Computed values

HSE03 predicts that the (110) facet of periclase (MgO) (film thickness 22.5 Å) has an ionization potential of 5.60 eV. In the lab, MgO (Fm-3m) shows an ionisation energy of 6.7 eV (MIES).